Calculated properties

Calculations on Al on Ga's site next to Mg on Ga's site in wurtzite GaN (P63mc) (charge 0, spin 1/2, about C1 symmetry, nucleus: Ga with 4 N at 1.91 to 1.96 Å, 1.91 Å from the atom with the most spin, the lower in isotropic coupling's size of 2 such) with HSE06 (remark: may not be the lowest state of this charge; not fully relaxed; the cell is far too small for this state; the isotropic part lacks core polarization) yield a ⁶⁹Ga principal hyperfine coupling constant (smallest in magnitude) of -31.4 MHz, an intermediate-magnitude principal value of the ⁶⁹Ga hyperfine tensor of -34.4 MHz and a principal value of A(⁶⁹Ga) with the greatest magnitude of -34.9 MHz.
With HSE06, we obtain for W at the Ga position (W_Ga) in monoclinic gallium oxide (charge 0, spin 3/2, on the Ga site with 6 O at a mean 2.00 Å, about Cs symmetry, nucleus: Ga with 6 O at 1.93 to 2.09 Å, 3.13 Å from the atom with the most spin, mean of 2 alike) (remark: the isotropic part lacks core polarization) a ⁶⁹Ga principal hyperfine coupling constant (smallest in magnitude) of 52.6 MHz, an intermediate-magnitude principal value of the ⁶⁹Ga hyperfine tensor of 52.8 MHz and a principal value of A(⁶⁹Ga) with the greatest magnitude of 55.1 MHz.
With HSE06, we obtain for an O–H defect pair (O_P–H_i) in 3C-gallium phosphide (charge +1, spin 1/2, about Cs symmetry, nucleus: Ga with 4 P at 2.36 Å, 3.74 Å from the atom with the most spin) (remark: this charge is never the stable one; the isotropic part lacks core polarization) a ⁶⁹Ga principal hyperfine coupling constant (smallest in magnitude) of 73.2 MHz, an intermediate-magnitude principal value of the ⁶⁹Ga hyperfine tensor of 74.7 MHz and a principal value of A(⁶⁹Ga) with the greatest magnitude of 88.7 MHz.
With HSE06, we obtain for Au on Ga's site in zinc-blende GaAs (F-43m) (charge +1, spin 3/2, about C3v symmetry, nucleus: Ga with 4 As at 2.45 to 2.47 Å, 4.04 Å from the atom with the most spin, mean of 3 alike) (remark: the ground state is unsure; the isotropic part lacks core polarization) a ⁶⁹Ga principal hyperfine coupling constant (smallest in magnitude) of -5.49 MHz, an intermediate-magnitude principal value of the ⁶⁹Ga hyperfine tensor of -11.1 MHz and a principal value of A(⁶⁹Ga) with the greatest magnitude of -11.6 MHz.